First-principles data

Q: What does r2SCAN on HSE06 geometries give for the Ge–Ca complex (GeAl–CaAl) in α-Al2O3 (space group R-3c) (charge -1, spin 1/2, about C3 symmetry, nucleus: O with 2 Al at 1.82 to 1.84 Å, 1 Ge at 2.02 Å and 1 Ca at 2.29 Å, 2.02 Å from the atom with the most spin, mean of 3 alike) (remark: this charge is never the stable one; in a test radical the isotropic part was over 25% off the all-electron value)?
A: The isotropic ¹⁷O hyperfine coupling a is -62.7 MHz and the axial ¹⁷O hyperfine coupling b (A∥ = a + 2b) is -10.2 MHz.

Q: What does HSE06 give for the Sc–In complex (ScHf–InHf) in monoclinic HfO2 (space group P21/c) (charge -1, spin 1/2, about C1 symmetry, nucleus: O with 1 Hf at 2.10 Å, 1 Sc at 2.10 Å, 1 In at 2.40 Å and 1 O at 2.40 Å, with the most spin) (remark: a lower, rearranged state exists)?
A: The isotropic ¹⁷O hyperfine coupling a is -45.7 MHz, the axial ¹⁷O hyperfine coupling b (A∥ = a + 2b) is -109 MHz, the quadrupole coupling eQVzz/h of ¹⁷O is -13.4 MHz, the field-gradient asymmetry η is 0.24, the net spin on the atom (in its Voronoi cell) is 0.718 electrons and the net s spin on the atom (in its PAW sphere) is 0.011 electrons.

Task: estimate the HSE06 result for Fe on Zr's site in monoclinic ZrO2 (space group P21/c) (charge -2, spin 2, about C1 symmetry, nucleus: O with 2 Zr at 1.96 to 2.07 Å and 1 Fe at 2.09 Å, 2.09 Å from the atom with the most spin).
Answer: isotropic ¹⁷O hyperfine coupling a -10.6 MHz, axial ¹⁷O hyperfine coupling b (A∥ = a + 2b) -1.73 MHz, quadrupole coupling eQVzz/h of ¹⁷O 0.38 MHz, field-gradient asymmetry η 0.32, net spin on the atom (in its Voronoi cell) 0.037 electrons and net s spin on the atom (in its PAW sphere) 0.005 electrons

Q: What does r2SCAN on HSE06 geometries give for Y on Zr's site in HfZrO4 (space group Pc) (polar orthorhombic phase, Hf and Zr in alternate (001) planes, charge +1, spin 1, about C1 symmetry, nucleus: O with 1 Zr at 2.13 Å, 1 Hf at 2.19 Å and 1 Y at 2.38 Å, with the most spin) (remark: a lower, rearranged state exists; in a test radical the isotropic part was over 25% off the all-electron value)?
A: The isotropic ¹⁷O hyperfine coupling a is -40.8 MHz and the axial ¹⁷O hyperfine coupling b (A∥ = a + 2b) is -51.4 MHz.